CSi7 [R3], +1.6% biaxial strain in the (0001) plane by r2SCAN → calculated band gap 0.0 eV